First-principles data

Task: estimate the PBEsol on HSE06 geometries result for the Ge-vacancy pair (Ge_{Al}–V_{Al}) in α-Al₂O₃ (charge state -1, total spin 1/2, approximate point group C1).
Answer: total spin population on the Al atoms -0.01 electrons, total spin population on the Ge atoms 0.00 electrons and total spin population on the O atoms 1.01 electrons